Ir3Ca2Ge in R-3m by r²SCAN → electric field gradient Vzz at Ca -0.90 ×10²¹ V/m², EFG asymmetry parameter η at the Ca site 0.00, Ca quadrupolar coupling constant CQ (absolute value) 0.891 MHz, highest NQR transition frequency for Ca 0.191 MHz, electric field gradient Vzz at Ge -5.18 ×10²¹ V/m², EFG asymmetry parameter η at the Ge site 0.00
Ni6SrSi4 in P-6m2 by r²SCAN → electric field gradient Vzz at Sr -2.30 ×10²¹ V/m², EFG asymmetry parameter η at the Sr site 0.00, Sr quadrupolar coupling constant CQ (absolute value) 16.9 MHz, highest NQR transition frequency for Sr 2.82 MHz